Computed values

r2SCAN predicts that hexagonal OZr has a calculated density of 6.92 g/cm3, an energy relative to the most stable decomposition products of -42 meV atom⁻¹, an atomisation energy per atom of 7.16 eV per atom and a D(E_F) of 0.02 per eV per atom.

an optimally tuned hybrid (PBE-based) predicts that Ge2O7Tb2 (space group Fd-3m) (remark: 4f levels left out) has a theoretical energy difference ΔE_g between the smallest direct and fundamental band gaps using the optimally tuned (OT) hybrid of 0.14 eV, a tuned percentage of short-range HF exchange of 26.4 % and a Wannier function spread (tuning orbital) of 1.06 Å².

r2SCAN predicts that AlAuS2 (space group P63/mmc) has a total magnetic moment per atom of 0.00 μB/atom.

r2SCAN predicts that CaIr2O4 (space group Fd-3m) has an elastic shear modulus of 30 GPa and an E-modulus of 85 GPa.

r2SCAN+rVV10 predicts that Ag2CaSe4Si (space group I222) has a volume of 23.8 Å^3/atom.

r2SCAN+rVV10 gives CuIn3P2Te2 (space group P-4m2) a total magnetic moment per atom of 0.00 μB/atom.

GW (G0W0@r2SCAN) gives forsterite (Mg2O4Si) (space group Pnma) a theoretical electronic band gap of 8.44 eV. In experiments on Mg2O4Si (Pnma), the band gap is 7.8 eV (forsterite).

r2SCAN gives Al3Be2Li3Mg2S10 (space group I-42d) an elastic shear modulus of 30 GPa and an E-modulus of 76 GPa.